PBEsol predicts that La2Ag2Al in No. 71 (keeping the Ca2Ag2Al lattice) has a nearest-neighbor distance averaged over all atoms of 2.849 Å and a mean bond length between the La site and its 15 nearest neighbours of 3.432 Å. PET-OMAD-S (machine-learned potential) gives hexagonal close-packed barium (starting from hexagonal close packing) (remark: without LO-TO splitting) a top zone-centre optical mode of 68 cm^-1. r²SCAN+D3(BJ) predicts that RhO2F6 in No. 2 (4 GPa) has a largest local magnetic moment (spin contribution) of 1.254 Bohr magnetons. TASK gives Sr4SSe3 in No. 47 a computed band gap E_g of 3.81 eV. HISS gives Al4Pt2GaSi in P-6m2 a mean atomic volume of 15.7 Å^3/atom. Stillinger-Weber (force field) gives Hg4S3Te in No. 115 a mean atomic volume of 27.0 Å^3/atom. PET-OMAD-S (machine-learned potential) predicts that delafossite silver indium oxide (biaxially strained by +0.8% in the (11-20) plane) has a strain energy E_s of 1.431 meV atom⁻¹ and a mean in-plane stress σ_∥ (positive = tensile) of 1.942 GPa. HSE06 gives Ti2InAlC in No. 123 (keeping the Sc2InAlC lattice) a computed band gap E_g of 0.00 eV.